BaCoSi2(100) surface (Pmmn, orthorhombic), film 7.7 angstroms in thickness / r2SCAN / mean nearest-neighbor separation: 2.531 Å / film thickness t from the outermost nuclear positions: 6.803 Å / minimum nearest-neighbour distance: 2.246 Å